Calculated properties

Crystal	Space group	System	Functional	Surface formation energy [J m⁻²]
zirconium titanium indium nitride (ZrTiInN)	P-6m2	(11-20) facet, 4.8 Å thick layer	SevenNet-0 (machine-learned potential)	1.46